Simulation summary

the aqueous cleavage of the Nb-O bond of NbO(OH)2-ONbO(OH)2 (a cluster model of Nb2O5) by H3PO4 (3 further explicit waters, etchant at 1 mol/L, a path on which the metal first binds the new group) was studied in ωB97M-V/SMD//B3LYP-D4 (remark: this method missed its lab check; in ωB97M-V/SMD it lies below a neighboring minimum, so is no barrier from that side; includes the metal's uptake of water; the metal may hold too few waters; forms with a further bridge, which can be much lower, were left out), where its relative free energy of the second transition structure (H transfer) at 25 °C, with the sum of the isolated reactants set to zero equals -9.2 kJ mol⁻¹ and its free energy of the Nb–O bond-breaking transition state TS4 relative to the isolated reactants at 25 °C equals -5.5 kJ mol⁻¹.
Within ωB97M-V/C-PCM//B3LYP-D4, the aqueous Si(OSiH3)2(OCH3)-OSiH3 + HF reaction (Si–O cleavage, SiO2 cluster model) (3 additional explicit H₂O, etchant at 1 mol L⁻¹, associative reaction path) (remark: this method missed its lab check; in ωB97M-V/SMD it lies below a neighboring minimum, so is no barrier from that side) is found to have a relative free energy of the second transition structure (H transfer) at 25 °C, with the sum of the isolated reactants set to zero of 50.7 kJ mol⁻¹ and a G(TS3, Si-O breaking) − ΣG(isolated reactants) at 25 °C of 45.6 kJ mol⁻¹.
Within PBE0-D3(BJ)/SMD//B3LYP-D4, the aqueous cleavage of the Si-N bond of Si(NH2)2(OH)-NHSiH3 (a cluster model of silicon nitride) by HO2⁻ (keeping its O-O bond) (3 additional explicit H₂O, etchant at 1 mol L⁻¹, associative reaction path) (remark: this method missed its lab check; in ωB97M-V/SMD it lies below a neighboring minimum, so is no barrier from that side) is found to have a relative free energy of the second transition structure (H transfer) at 25 °C, with the sum of the isolated reactants set to zero of 21.9 kJ mol⁻¹.
Within r²SCAN-D4/SMD//B3LYP-D4, the aqueous cleavage of the Si-O bond of Si(OSiH3)3-OH (a cluster model of SiO2) by H3PO4 with H3O⁺ (3 further explicit waters, etchant at 1 mol/L, its parts already together, associative path) (remark: this method missed its lab check; in ωB97M-V/SMD it lies below a neighboring minimum, so is no barrier from that side) is found to have a Gibbs free energy of TS2 (Si–O bond cleavage) relative to the separated reactants at 25 °C of 53.2 kJ mol⁻¹.
Within ωB97M-V/SMD//B3LYP-D4, the splitting of Si(OH)3-OH at its Si-O bond by HF with water as the solvent (3 additional explicit H₂O, etchant at 1 mol L⁻¹, associative reaction path) (remark: this method missed its lab check; in ωB97M-V/SMD it lies below a neighboring minimum, so is no barrier from that side) is found to have a relative free energy of the second transition structure (H transfer) at 25 °C, with the sum of the isolated reactants set to zero of 30.3 kJ mol⁻¹.
Within r²SCAN-D4/SMD//B3LYP-D4, B-O bond breaking by H2O in the water-solvated B(OH)2-OB(OH)2 cluster model of B2O3 (pure water, 3 explicit water molecules added, via the associative pathway) (remark: this method missed its lab check; in ωB97M-V/SMD it lies below a neighboring minimum, so is no barrier from that side) is found to have a relative free energy of the second transition structure (H transfer) at 25 °C, with the sum of the isolated reactants set to zero of 25.8 kJ mol⁻¹ and a TS3 free energy referenced to the free reactants (H transfer, 25 °C) of 34.3 kJ mol⁻¹.
Within ωB97M-V/SMD//B3LYP-D4, aq. HO2⁻ oxidation of Ge(SiH3)(OH)2-SiH3 (Ge-Si bond, cluster model for SiGe) (non-concerted oxidation, 1 mol dm⁻³ etchant, no further explicit water molecules) (remark: this method missed its lab check; no saddle was found, so a constrained structure stands in for it; with so few waters the separated reactants lie too high, so the etchant seems too reactive) is found to have a Gibbs free energy of TS2 (Ge–Si bond cleavage) relative to the separated reactants at 25 °C of -32.0 kJ mol⁻¹.
Ge–H bond rupture in aqueous medium with F⁻ as the etching species (SiGe represented by the cluster Ge(SiH3)(OH)2–H) (3 additional explicit H₂O, etchant at 1 mol L⁻¹, associative reaction path) was studied in DLPNO-CCSD(T)/CBS//B3LYP-D4 plus ωB97M-V/SMD solvation (remark: this method missed its lab check; no saddle was found, so a constrained structure stands in for it; in ωB97M-V/SMD it lies below a neighboring minimum, so is no barrier from that side), where its Gibbs free energy of TS2 (Ge–H bond cleavage) relative to the separated reactants at 25 °C equals 140.7 kJ mol⁻¹.
the aqueous cleavage of the Si-N bond of SiF3-NH2 (a cluster model of silicon nitride) by water (helped by H3PO4) (3 further explicit waters, etchant at 1 mol/L, associative path) was studied in LC-ωPBE-D3(BJ)/SMD//B3LYP-D4 (remark: this method missed its lab check; in ωB97M-V/SMD it lies below a neighboring minimum, so is no barrier from that side), where its TS2 free energy vs. free reactants (2 H transfers, 25 °C) equals 19.0 kJ mol⁻¹.
Within ωB97M-V/SMD//B3LYP-D4, HF attack on cluster-modeled low-k organosilicate (Si(CH3)2(OH)-OH) in water with Si-O bond rupture (3 additional explicit H₂O, etchant at 1 mol L⁻¹, associative reaction path) (remark: this method missed its lab check; in ωB97M-V/SMD it lies below a neighboring minimum, so is no barrier from that side) is found to have a G(TS2) − ΣG(isolated reactants) for Si–O bond breaking with 2 H transfers at 25 °C of 79.2 kJ mol⁻¹.
Within r²SCAN-D4/SMD//B3LYP-D4, hydrolytic Si–N scission by the acid H3O⁺(aq) in a Si(OH)3-NHSiH3 cluster representing silicon nitride (3 additional explicit H₂O, etchant at 1 mol L⁻¹, associative reaction path) (remark: this method missed its lab check; in ωB97M-V/SMD it lies below a neighboring minimum, so is no barrier from that side) is found to have a relative free energy of the second transition structure (H transfer) at 25 °C, with the sum of the isolated reactants set to zero of 21.1 kJ mol⁻¹.
Within ωB97M-V/C-PCM//B3LYP-D4, the reaction in which H2PO4⁻ helps water split the Si–N bond of the silicon nitride model fragment Si(NHSiH3)3-NH2 in an aqueous medium (3 additional explicit H₂O, etchant at 1 mol L⁻¹, associative reaction path) (remark: this method missed its lab check; in ωB97M-V/SMD it lies below a neighboring minimum, so is no barrier from that side) is found to have a Gibbs free energy of TS2 (Si–N bond cleavage) relative to the separated reactants at 25 °C of 5.0 kJ mol⁻¹.